Computed values

At the SevenNet-0 (machine-learned potential) level, Ti4MoCo5 (P4/mmm) shows a wavenumber of the lowest-lying optical phonon at the Brillouin zone centre (negative if imaginary) of 16.54 cm⁻¹. According to PBEsol, Rb2CdCl4 (I4/mmm) has a wavenumber of the lowest-lying optical phonon at the Brillouin zone centre (negative if imaginary) of 30.15 cm⁻¹, a mean clamped-ion dielectric constant of 2.873, a polarization-averaged long-wavelength refractive index of 1.695 and an optical birefringence (extraordinary minus ordinary) of -0.034. At the HISS level, NbPd (Pmma) (on the lattice of VPd) shows a wavenumber of the lowest-lying optical phonon at the Brillouin zone centre (negative if imaginary) of 72.76 cm⁻¹. According to PET-MAD-S 1.6 (machine-learned potential), Ca2HgF6 (Immm) has a wavenumber of the lowest-lying optical phonon at the Brillouin zone centre (negative if imaginary) of 97.77 cm⁻¹. At the MACE-MPA-0 (machine-learned potential) level, Ga2Al2TeS3Se2 (P1) shows a wavenumber of the lowest-lying optical phonon at the Brillouin zone centre (negative if imaginary) of 61.13 cm⁻¹. According to r2SCAN, Lu3GeSe2 (Immm) has a wavenumber of the lowest-lying optical phonon at the Brillouin zone centre (negative if imaginary) of 74.10 cm⁻¹. At the optPBE-vdW level, Sb4Se3 (R-3m) (at 3 GPa) shows a wavenumber of the lowest-lying optical phonon at the Brillouin zone centre (negative if imaginary) of 38.29 cm⁻¹. At the PBEsol level, LaNi3Cu2 (Cmmm) shows a wavenumber of the lowest-lying optical phonon at the Brillouin zone centre (negative if imaginary) of 87.58 cm⁻¹, an electron-phonon coupling constant λ of 0.219 and an electron mean free path (EMFP) at 300 K of 8.406 nm.